Computed values

zinc-blende SiC, Hf substituting for Si, electrically neutral, 1x10^20 defects/cc / PBEsol (partly with r2SCAN force constants) + T-matrix and Boltzmann transport (remark: the same calculation in r2SCAN missed its lab check; from a small supercell, whose images affect the defect strongly) / mean phonon-defect scattering rate τ⁻¹ at a frequency of 2 THz 5.5 ns⁻¹ / mean phonon-defect scattering rate τ⁻¹ at a frequency of 3 THz 220 ns⁻¹ / mean phonon-defect scattering rate τ⁻¹ at a frequency of 4 THz 390 ns⁻¹ / mean phonon-defect scattering rate τ⁻¹ at a frequency of 6 THz 83 ns⁻¹ / mean phonon-defect scattering rate τ⁻¹ at a frequency of 8 THz 89 ns⁻¹ / mean phonon-defect scattering rate τ⁻¹ at a frequency of 12 THz 73 ns⁻¹
beta-Ga2O3 (space group C2/m), Li interstitial defect, N_defect = 1e20 cm^-3, charge state +1, free-carrier scattering omitted / PBEsol (partly with r2SCAN force constants) + T-matrix and Boltzmann transport (remark: the same calculation in r2SCAN missed its lab check on dopants that give free carriers; the defect's scattering is probably a little low; the longest shear waves are probably too slow) / mean phonon-defect scattering rate τ⁻¹ at a frequency of 1 THz 0.28 ns⁻¹